DFT results

compound  system  theory  remark  absolute electrostatic potential energy difference between the vacuum regions on either side of the slab [eV]
free-standing (211) slab of antipolar orthorhombic (Pbca) Hf₀.₅Zr₀.₅O₂ with 5 cation layers  planes indexed in a 10.0 × 5.2 × 5.1 Å lattice, alternating hafnium and zirconium planes, NH replacing oxygen at 4 site(s) per 90 Å² on each face  r²SCAN on r²SCAN+rVV10 geometries  not checked against measurements; sensitive to the arrangement of H  0.04